Calculated properties

Al(CH$_3$CH(CH$_2$)CH$_3$)2* + TaI$_5$* → Al(CH$_3$CH(CH$_2$)CH$_3$)2I* + TaI$_4$* on the Al-terminated Al$_3$Ta(110) surface / rev-vdW-DF2 (remark: this method missed its lab check; close to its periodic image, so may depend on the cell's size; a lower minimum lies just before the saddle; the top lies below the separated reactants or products) / transition-state energy relative to the separately adsorbed reactants -0.19 eV
the reaction HI* + F* → HF* + I* on Ru(0001) / r2SCAN+rVV10//rev-vdW-DF2 (remark: the same calculation in rev-vdW-DF2 missed its lab check; a lower minimum lies just before the saddle; the top lies below the separated reactants or products) / transition-state energy relative to the separately adsorbed reactants -0.20 eV
step in which adsorbed CH$_2$CHCHCH$_2$ and adsorbed O react to give adsorbed CH$_2$CHCCH$_2$ and adsorbed OH on Rh(211) / r2SCAN+rVV10//rev-vdW-DF2 (remark: the same calculation in rev-vdW-DF2 missed its lab check; the slab's lower magnetic state isn't used) / transition-state energy relative to the separately adsorbed reactants 1.74 eV
elementary step cyclo[C(CH$_2$CH$_3$)CHCH(O)CHCHCH]* + O* -> cyclo[C(CHCH$_3$)CHCH(O)CHCHCH]* + OH* on the Mo(111) surface / optB88-vdW//rev-vdW-DF2 (remark: the same calculation in rev-vdW-DF2 missed its lab check) / transition-state energy relative to the separately adsorbed reactants 0.68 eV
elementary step cyclo[CH(O)CHCH$_2$CHCHCH]* + O* -> cyclo[CH(O)CHCHCHCHCH]* + OH* on the Ir(111) surface / r2SCAN+rVV10//rev-vdW-DF2 (remark: the same calculation in rev-vdW-DF2 missed its lab check) / transition-state energy relative to the separately adsorbed reactants 1.69 eV
Al(CH₃)₂ClI* + TiI₃* ⟶ Ti(CH₃)I₃* + Al(CH₃)ClI* step at the Al-terminated γ-TiAl (110) slab / optB88-vdW//rev-vdW-DF2 (remark: the same calculation in rev-vdW-DF2 missed its lab check; the saddle is only one stage's, and another may be higher; the barrier may be too low, as DFT didn't follow the whole path; DFT didn't follow the whole path) / transition-state energy relative to the separately adsorbed reactants 0.84 eV
reaction H2* + Cl* → HCl* + H* on Si-terminated C54-TiSi2(111) / optB88-vdW//rev-vdW-DF2 (remark: the same calculation in rev-vdW-DF2 missed its lab check; DFT didn't follow the whole path) / transition-state energy relative to the separately adsorbed reactants 0.99 eV
the reaction CH3C(CH2)N* + O* → CH3C(CH)N* + OH* on Ni(111) / optB88-vdW//rev-vdW-DF2 (remark: the same calculation in rev-vdW-DF2 missed its lab check) / transition-state energy relative to the separately adsorbed reactants 1.35 eV
step in which adsorbed CCCH$_2$CH(O)O and adsorbed O react to give adsorbed CCCHCH(O)O and adsorbed OH on W(110) / r2SCAN+rVV10//rev-vdW-DF2 (remark: the same calculation in rev-vdW-DF2 missed its lab check) / transition-state energy relative to the separately adsorbed reactants 2.18 eV